First-principles data

## Si3N4(0001) (β phase, NH2: 6.0 nm⁻², NH: 6.0 nm⁻²), N atom (in C4H15HfN4; bonded to 2 H and N; accepting an H bond from N) of the adsorbed product of the step N-Hf(NMe2)3* + N2H4 → N-Hf(NMe2)2(NHNH2)* + HNMe2 (earlier: Hf(NMe2)4 binds at N-H and loses NMe2 as HNMe2), areal coverage of 0.67 per square nanometer
r²SCAN ΔSCF on r²SCAN+rVV10 geometries results
remark: its lab check passed, but had no case like this; the product may have lower forms
BE(N 1s) relative to E_vac of the surface prior to adsorption (single-line experimental calibration): 403.78 eV
N 1s relative binding energy (substrate line set to zero): 3.36 eV
N 1s XPS shift due to initial-state effects, measured from the substrate's own peak: 2.26 eV
final-state relaxation term in BE(N 1s) − BE(substrate N 1s): 1.10 eV

## (101)-oriented α-cristobalite SiO2 with a single-silanol surface concentration of 4.9 × 10¹⁴ cm⁻², N atom (in C6H19N3Sb; bonded to 2 C and Sb) of reacted Sb(NMe2)3 (turned into C6H19N3Sb (with H from the slab, on O)), areal coverage of 0.61 per square nanometer
HSE06 ΔSCF on r²SCAN+rVV10 geometries results
remark: its lab check passed, but had no case like this; other products may be lower; less sure, as electrons probably drifted into a level that the hole pulls down
BE(N 1s) relative to E_vac of the surface prior to adsorption (single-line experimental calibration): 403.29 eV

## hydroxylated monoclinic HfO2(-111), with 2.3 terminal OH and 2.3 bridging OH per nm², N atom (in C6H18HfN3O3; bonded to 2 C and Hf, and to Hf of the surface; one of 2 alike) of the adsorbed product of the step O-Hf(NMe2)3* + O3 → O-Hf(NMe2)2(NMeCH2-OOOH)* (earlier: Hf(NMe2)4 binds at O-H and loses NMe2 as HNMe2), coverage 0.76 per nm²
HSE06 ΔSCF on r²SCAN+rVV10 geometries results
remark: its lab check passed, but had no case like this; the product may have lower forms
BE(N 1s) relative to E_vac of the surface prior to adsorption (single-line experimental calibration): 403.18 eV

## amorphous InGaZnO4 surface at a coverage of 6.9 OH per nm², N atom (bonded to 3 H, and to Ga of the surface; donating an H bond to O) of intact adsorbed NH3, areal coverage of 0.86 per square nanometer
HSE06 ΔSCF on r²SCAN+rVV10 geometries results
remark: its lab check passed, but had no case like this; one small patch, and a learned potential made the glass; the surface is metastable, as it has a lower form
BE(N 1s) relative to E_vac of the surface prior to adsorption (single-line experimental calibration): 405.44 eV

## clean AlN(10-10) slab, surface N atom (bonded to 3 Al, and to C of the adsorbate; 0.2 Å above the adsorbate-free surface's top heavy atom) beside intact adsorbed acetylacetone (enol), areal coverage of 1.08 per square nanometer
PBEsol ΔSCF on r²SCAN+rVV10 geometries results
remark: its lab check passed, but had no case like this; at best metastable, as a reacted form is lower
BE(N 1s) relative to E_vac of the surface prior to adsorption (single-line experimental calibration): 402.76 eV
N 1s relative binding energy (substrate line set to zero): 1.41 eV

## bare TiN(100), surface N atom (bonded to 5 Ti, and to Si of the adsorbate; level with the adsorbate-free surface's top heavy atom) beside intact adsorbed SiF4, coverage 0.86 per nm²
RPBE ΔSCF on r²SCAN+rVV10 geometries results
remark: its lab check passed, but had no case like this
N 1s XPS peak position on a Fermi-referenced binding-energy scale calibrated with one measured line: 397.49 eV
N 1s relative binding energy (substrate line set to zero): 0.27 eV

## Ru(0001), with a full layer of H in fcc hollows, N atom (bonded to 2 H and C, and to Ru of the surface) of intact adsorbed BuNH2, coverage 0.99 per nm²
r²SCAN ΔSCF on r²SCAN+rVV10 geometries results
remark: its lab check passed, but had no case like this
N 1s XPS peak position on a Fermi-referenced binding-energy scale calibrated with one measured line: 399.32 eV

## bare Mo(110) surface, N atom (bonded to 3 Si, and to Mo of the surface) of intact adsorbed trisilylamine, areal coverage of 0.89 per square nanometer
RPBE ΔSCF on r²SCAN+rVV10 geometries results
remark: its lab check passed, but had no case like this; partly dissociated, with a bond stretched by over 18%; at best metastable, as a reacted form is lower
N 1s XPS peak position on a Fermi-referenced binding-energy scale calibrated with one measured line: 397.40 eV

## bare CoSi2(111), ending in a Si-Co-Si trilayer, N atom (bonded to 2 C and Hf) of intact adsorbed Hf(NEtMe)4, coverage 0.91 per nm²
r²SCAN ΔSCF on r²SCAN+rVV10 geometries results
remark: its lab check passed, but had no case like this; the hole is probably overscreened in this small cell
N 1s XPS peak position on a Fermi-referenced binding-energy scale calibrated with one measured line: 398.07 eV

## silicon (100) surface in the 2×1 reconstruction with one hydrogen atom bonded to each dimer atom, N atom (in C3CoNO4; bonded to O and Co, and to Si of the surface) of reacted Co(CO)3(NO) (inserted into a surface Si-Si bond), areal coverage of 0.85 per square nanometer
r²SCAN ΔSCF on r²SCAN+rVV10 geometries results
remark: its lab check passed, but had no case like this; other products may be lower; less sure, as electrons probably drifted into a level that the hole pulls down
BE(N 1s) relative to E_vac of the surface prior to adsorption (single-line experimental calibration): 403.32 eV

## hydroxylated anatase TiO2(001) surface (4.7 terminal OH/nm²), N atom (in C6H18N3Ti; bonded to 2 C and Ti; one of 3 alike) of the adsorbed product of the step O-H* + Ti(NMe2)4 → O-Ti(NMe2)3* + HNMe2, areal coverage of 0.78 per square nanometer
r²SCAN ΔSCF on r²SCAN+rVV10 geometries results
remark: its lab check passed, but had no case like this; the real surface's full reconstruction is left out; the product may have lower forms
BE(N 1s) relative to E_vac of the surface prior to adsorption (single-line experimental calibration): 403.08 eV

## pristine C54 TiSi2(001), N atom (bonded to O, and to 2 Si and Ti of the surface) of intact adsorbed NO, areal coverage of 0.64 per square nanometer
RPBE ΔSCF on r²SCAN+rVV10 geometries results
remark: its lab check passed, but had no case like this; the thin slab distorts; the surface is metastable, as it has a lower form; at best metastable, as a reacted form is lower
N 1s XPS peak position on a Fermi-referenced binding-energy scale calibrated with one measured line: 398.67 eV

## amorphous SiO2 between TiN(001) electrodes with 1.7 more O per nm², N atom (bonded to 1 Si at 1.71 Å and 5 Ti at 2.19 to 2.68 Å; 0.5 Å outside the electrode's outer plane) in a stack
PBEsol ΔSCF on r²SCAN geometries results
remark: atoms' shifts narrowly missed their lab check; one small model of the interface
Fermi-level-referenced N 1s binding energy (calibrated with one measured line): 397.49 eV
EB(N 1s) − mean EB(N 1s, electrode interior): 0.05 eV
initial-state N 1s CLS (vs. electrode interior average): -0.26 eV
final-state effect on the nitrogen 1s binding energy relative to the average inside the electrode: 0.31 eV

## surface-hydroxylated m-ZrO2(-111) (4.5 OH_br/nm²), N atom (in C9H17N2Zr; bonded to 2 C and Zr, and to Zr of the surface; one of 2 alike) of the adsorbed product of the step O-H* + ZrCp(NMe2)3 → O-Zr(C5H5)(NMe2)2* + HNMe2, areal coverage of 0.75 per square nanometer
HSE06 ΔSCF on r²SCAN+rVV10 geometries results
remark: its lab check passed, but had no case like this; the product may have lower forms
BE(N 1s) relative to E_vac of the surface prior to adsorption (single-line experimental calibration): 402.69 eV

## bare Cu(111), N atom (bonded to 2 H, and to 2 Cu of the surface) of intact adsorbed NH2, coverage 1.14 per nm²
r²SCAN ΔSCF on r²SCAN+rVV10 geometries results
N 1s XPS peak position on a Fermi-referenced binding-energy scale calibrated with one measured line: 397.51 eV

## clean GaAs(110) slab, N atom (in C2H6N; bonded to 2 C, and to Ga of the surface) of the adsorbed product of the step SiMe3(NMe2) → SiMe3* + NMe2*, areal coverage of 0.74 per square nanometer
HSE06 ΔSCF on r²SCAN+rVV10 geometries results
remark: its lab check passed, but had no case like this; the product may have lower forms
BE(N 1s) relative to E_vac of the surface prior to adsorption (single-line experimental calibration): 402.04 eV

## amorphous Al2O3 with 7.2 OH per nm², N atom (in C8H25MoN4; bonded to 2 C and Mo; accepting an H bond from O) of reacted Mo(NMe2)4 (turned into C8H25MoN4 (with H from the slab, on O)), coverage 0.90 per nm²
PBEsol ΔSCF on r²SCAN+rVV10 geometries results
remark: its lab check passed, but had no case like this; one small patch, and a learned potential made the glass; the surface is metastable, as it has a lower form; other products may be lower
BE(N 1s) relative to E_vac of the surface prior to adsorption (single-line experimental calibration): 403.62 eV

## bare Ir(111) surface, N atom (bonded to 3 H, and to Ir of the surface) of intact adsorbed NH3, areal coverage of 0.98 per square nanometer
RPBE ΔSCF on r²SCAN+rVV10 geometries results
N 1s XPS peak position on a Fermi-referenced binding-energy scale calibrated with one measured line: 400.12 eV

## clean GaN(10-10) slab, surface N atom (bonded to 3 Ga, and to In of the adsorbate; level with the adsorbate-free surface's top heavy atom) beside reacted InMe3 (split into CH3In (on Ga and N), CH3 (on N) and CH3 (on Ga)), areal coverage of 1.01 per square nanometer
PBEsol ΔSCF on r²SCAN+rVV10 geometries results
remark: its lab check passed, but had no case like this; other products may be lower
BE(N 1s) relative to E_vac of the surface prior to adsorption (single-line experimental calibration): 402.06 eV
N 1s relative binding energy (substrate line set to zero): -0.02 eV